First-principles data

Task: estimate the SOGGA result for a neutral In vacancy (site 2 of 3) in CaAg6In6 [C2/m] (26-atom cell).
Answer: density of states within about 0.4 eV of the Fermi energy 0.371 states/eV per atom

Q: What does r2SCAN meta-GGA give for the neutral point defect V_N (next to 1 Hf and 5 Ti) in Ti₄HfC₂N₃ [C2/m] (30-atom host supercell)?
A: The density of states within about 0.4 eV of the Fermi energy is 0.324 states/eV per atom.

Q: What does DFT (PBEsol) give for MoCs₂Br₆ [Fm3̄m]?
A: The density of states within about 0.4 eV of the Fermi energy is 0.416 states/eV per atom, the spin polarisation near the Fermi level is 99.39 % and the max. atomic spin moment m_s is 1.525 μB.

Task: estimate the r2SCAN meta-GGA result for CaFePN [P4/nmm].
Answer: density of states within about 0.4 eV of the Fermi energy 0.342 states/eV per atom